First-principles data

Ru₆NbTaTi₄ (space group Amm2, no. 38) by PET-OMAD-S (machine-learned potential) → S-wave velocity of the polycrystalline material 2.953 km s⁻¹, Debye temperature derived from elastic moduli 402.9 K
GaAl₇Ca₂O₁₄ (space group P1, no. 1) by MACE-MPA-0+D3(BJ) (machine-learned potential) → S-wave velocity of the polycrystalline material 3.777 km s⁻¹, Debye temperature derived from elastic moduli 540.2 K
In₄CdZnO₈ (space group F4̄3m, no. 216) by LDA → S-wave velocity of the polycrystalline material 2.716 km s⁻¹, Debye temperature derived from elastic moduli 385.8 K
InBi₂SbTe₄Se₂ (space group Cm, no. 8) by PET-OMat-S+D3(BJ) (machine-learned potential) → S-wave velocity of the polycrystalline material 1.535 km s⁻¹, Debye temperature derived from elastic moduli 163.5 K
ZnMg₂Ba₃B₃O₉F₃ (space group R3, no. 146) by SevenNet-l3i5 (machine-learned potential) → S-wave velocity of the polycrystalline material 2.664 km s⁻¹, Debye temperature derived from elastic moduli 368.2 K
SiC₇ (space group P4̄3m, no. 215) by GGA-PBEsol → S-wave velocity of the polycrystalline material 9.988 km s⁻¹, Debye temperature derived from elastic moduli 1721 K
Mo₂Nb₂Se₅S (space group Pm, no. 6) by PET-OMat-S (machine-learned potential) → S-wave velocity of the polycrystalline material 2.301 km s⁻¹, Debye temperature derived from elastic moduli 282.0 K
NiCu₅O₈ (space group R3̄m, no. 166) by CHGNet 0.3.0 (machine-learned potential) → S-wave velocity of the polycrystalline material 2.191 km s⁻¹, Debye temperature derived from elastic moduli 340.5 K
Zn₃HgCd₂Se₃Te₃ (space group P31m, no. 157) by PET-OMAD-S+D3(BJ) (machine-learned potential) → S-wave velocity of the polycrystalline material 1.522 km s⁻¹, Debye temperature derived from elastic moduli 170.0 K
La4HfZr3O14 (space group R-3m) by MACE-MPA-0 (machine-learned potential) → S-wave velocity of the polycrystalline material 3.604 km s⁻¹, Debye temperature derived from elastic moduli 489.8 K
MgCa₃Se₄ (space group Pm3̄m, no. 221) by SevenNet-0 (machine-learned potential) → S-wave velocity of the polycrystalline material 2.632 km s⁻¹, Debye temperature derived from elastic moduli 297.8 K
In₃AsP₂ (space group Cmc2₁, no. 36) by PET-OMAD-S (machine-learned potential) → S-wave velocity of the polycrystalline material 2.350 km s⁻¹, Debye temperature derived from elastic moduli 262.7 K
Ta₄AsP₃ (space group C2, no. 5) by PET-OMat-S (machine-learned potential) → S-wave velocity of the polycrystalline material 3.112 km s⁻¹, Debye temperature derived from elastic moduli 406.5 K
Hg7SeSTe5 (space group Cm) by MACE-MPA-0+D3(BJ) (machine-learned potential) → S-wave velocity of the polycrystalline material 1.230 km s⁻¹, Debye temperature derived from elastic moduli 128.5 K
ZrScAgHg5 (space group Amm2) by MACE-MPA-0 (machine-learned potential) → S-wave velocity of the polycrystalline material 1.356 km s⁻¹, Debye temperature derived from elastic moduli 163.2 K
ReMo₂ (space group Fmmm, no. 69) by vdW-DF-cx → S-wave velocity of the polycrystalline material 3.128 km s⁻¹, Debye temperature derived from elastic moduli 420.2 K
ScSiGeNbTe₈ (space group Cm, no. 8) by PET-OMAD-S (machine-learned potential) → S-wave velocity of the polycrystalline material 1.713 km s⁻¹, Debye temperature derived from elastic moduli 188.1 K
Ca₆N₂BiSb (space group Fm3̄m, no. 225) by PET-OMAD-S+D3(BJ) (machine-learned potential) → S-wave velocity of the polycrystalline material 3.563 km s⁻¹, Debye temperature derived from elastic moduli 419.7 K
Al₃IrCo₂ (space group P3̄m1, no. 164) by GGA-PBEsol → S-wave velocity of the polycrystalline material 3.530 km s⁻¹, Debye temperature derived from elastic moduli 510.1 K
HgCd₄Te₃Se₂ (space group Imm2, no. 44) by PET-OMat-S+D3(BJ) (machine-learned potential) → S-wave velocity of the polycrystalline material 1.420 km s⁻¹, Debye temperature derived from elastic moduli 149.6 K
GaAlSc₂O₆ (space group Cm, no. 8) by SevenNet-0 (machine-learned potential) → S-wave velocity of the polycrystalline material 4.061 km s⁻¹, Debye temperature derived from elastic moduli 592.4 K
Ge₃C (space group P4̄m2, no. 115) by GGA-PBEsol → S-wave velocity of the polycrystalline material 3.362 km s⁻¹, Debye temperature derived from elastic moduli 432.5 K
Ti₂ZrHfGe₄Si₄ (space group C222, no. 21) by PET-OMAD-S (machine-learned potential) → S-wave velocity of the polycrystalline material 3.591 km s⁻¹, Debye temperature derived from elastic moduli 471.4 K
CoAl₃ (space group Pm3̄m, no. 221) by PET-OMat-S (machine-learned potential) → S-wave velocity of the polycrystalline material 3.806 km s⁻¹, Debye temperature derived from elastic moduli 530.3 K